Simulation summary

orthorhombic cobalt tungsten phosphide (CoWP) (space group Pnma), (0 1 0) slab, d_slab = 7.5 Å
functional: MACE-MPA-0 (machine-learned potential)
surface energy: 2.28 J m⁻²

LaNiZnSi (space group Cmmm), (100) surface, 10.4 Å film
functional: MACE-MPA-0 (machine-learned potential)
surface energy: 1.13 J m⁻²

orthorhombic iridium tungsten oxide (IrWO₅) (space group Amm2), (1 1 0) slab, d_slab = 6.8 Å
functional: GGA-PBE
surface energy: 0.99 J m⁻²

orthorhombic cobalt palladium nickel silicide (CoPdNiSi₆) (space group Imm2), (1 0 0) slab, d_slab = 3.8 Å
functional: MACE-MPA-0 (machine-learned potential)
surface energy: 1.24 J m⁻²

rhombohedral nickelic oxide (space group R3̄c), (0001) slab, d_slab = 8.8 Å
functional: LDA
remark: doubtful: it includes the strain energy of another functional's geometry
surface energy: 1.34 J m⁻²

orthorhombic tungsten molybdenum silicide (W₂MoSi₆) (space group C222), (0 0 1) slab, d_slab = 19.8 Å
functional: RPBE
remark: doubtful: it includes the strain energy of another functional's geometry
surface energy: 1.93 J m⁻²

WC-type vanadium(III) nitride, (112̄0) slab, d_slab = 5.4 Å
functional: GGA-PBEsol
surface energy: 3.61 J m⁻²

Mg6SiSn2 (space group Immm), (001) surface, 14.0 Å film
functional: PET-MAD-S 1.6 (machine-learned potential)
surface energy: 0.76 J m⁻²

orthorhombic intermetallic MnFePdNi (space group Pmm2), (1 1 0) slab, d_slab = 4.3 Å
functional: GGA-PBEsol
surface energy: 1.93 J m⁻²

orthorhombic Ti₂CN (space group Pmmn), (0 0 1) slab, d_slab = 6.0 Å
functional: PET-OMat-S (machine-learned potential)
surface energy: 3.56 J m⁻²

rhombohedral In₂CS (space group R3m), (112̄0) slab, d_slab = 5.7 Å
functional: LDA
remark: doubtful: it includes the strain energy of another functional's geometry
surface energy: 1.08 J m⁻²

tetragonal lithium cobalt arsenide (LiCoAs) (space group P4/nmm), (0 0 1) slab, d_slab = 18.2 Å
functional: LDA
remark: doubtful: it includes the strain energy of another functional's geometry
surface energy: 0.48 J m⁻²

trigonal AlGa₂SbAs₂ (space group P3m1), (112̄0) slab, d_slab = 8.2 Å
functional: GGA-PBEsol
surface energy: 0.61 J m⁻²

ThPd (space group Pnma), (001) surface, 14.5 Å film
functional: rVV10
remark: doubtful: it includes the strain energy of another functional's geometry
surface energy: 1.57 J m⁻²

orthorhombic CsCNO (space group Pnma), (0 0 1) slab, d_slab = 11.2 Å
functional: PBE+D4
remark: doubtful: it includes the strain energy of another functional's geometry
surface energy: 0.15 J m⁻²

CrB-type scandium monosilicide (space group Cmcm), (1 0 0) slab, d_slab = 7.9 Å
functional: GGA-PBE
remark: doubtful: it includes the strain energy of another functional's geometry
surface energy: 1.86 J m⁻²

cubic SrF2 (space group Fm-3m), (111) surface, 10.0 Å film
functional: PBE+D4
remark: doubtful: it includes the strain energy of another functional's geometry
surface energy: 0.41 J m⁻²
observed: surface energy = 0.42 J/m² (single crystal, (111) face, cleavage)

orthorhombic cobalt nickel silicide (Co₂NiSi₆) (space group Immm), (1 0 0) slab, d_slab = 5.7 Å
functional: GGA-PBE
surface energy: 1.62 J m⁻²

trigonal magnesium tin bromide (MgSn₂Br₆) (space group P3̄1m), (101̄0) slab, d_slab = 6.1 Å
functional: PET-OMAD-S (machine-learned potential)
surface energy: 0.18 J m⁻²

B1 yttrium(III) nitride, (1 1 0) slab, d_slab = 5.2 Å
functional: PET-OMat-S+D3(BJ) (machine-learned potential)
surface energy: 2.81 J m⁻²

Al2PAs (space group R3m), (11-20) surface, 11.8 Å film
functional: rSCAN
remark: doubtful: it includes the strain energy of another functional's geometry
surface energy: 0.93 J m⁻²

eta-AuSn4 (space group Ccce), (001) surface, 13.1 Å film
functional: PW91
remark: doubtful: it includes the strain energy of another functional's geometry
surface energy: 0.53 J m⁻²

trigonal AlIn₂As₂Sb (space group P3m1), (112̄0) slab, d_slab = 6.5 Å
functional: GGA-PBEsol
surface energy: 0.52 J m⁻²

LaIn3 (space group Pm-3m), (111) surface, 5.5 Å film
functional: PBE+D3(BJ)
remark: doubtful: it includes the strain energy of another functional's geometry
surface energy: 0.93 J m⁻²

hexagonal intermetallic AuCu (space group P6̄m2), (112̄0) slab, d_slab = 5.7 Å
functional: PBEsol+D3(BJ)
remark: doubtful: it includes the strain energy of another functional's geometry
surface energy: 2.36 J m⁻²

monoclinic SnGeO₄ (space group P2₁/c), (0 1 0) slab, d_slab = 4.9 Å
functional: GGA-PBEsol
surface energy: 1.33 J m⁻²

wurtzite beryllium monoxide (space group P6₃mc), (101̄0) slab, d_slab = 9.3 Å
functional: PET-OMat-S (machine-learned potential)
surface energy: 1.33 J m⁻²

tetragonal lithium tetrathiophosphate (space group I4̄2m), (1 0 0) slab, d_slab = 8.3 Å
functional: GGA-PBEsol
surface energy: 0.52 J m⁻²

hexagonal iron tantalum nitride (FeTaN₂) (space group P6̄m2), (112̄0) slab, d_slab = 5.9 Å
functional: MACE-MPA-0 (machine-learned potential)
surface energy: 0.78 J m⁻²

orthorhombic nickel monogermanide, (0 0 1) slab, d_slab = 8.8 Å
functional: PET-OMat-S (machine-learned potential)
surface energy: 1.24 J m⁻²

hexagonal NbYN₂S (space group P6̄m2), (112̄0) slab, d_slab = 5.5 Å
functional: GGA-PBEsol
surface energy: 1.03 J m⁻²

orthorhombic intermetallic Ni₂InBi (space group Pmn2₁), (1 0 0) slab, d_slab = 8.1 Å
functional: r²SCAN
remark: doubtful: it includes the strain energy of another functional's geometry
surface energy: 0.91 J m⁻²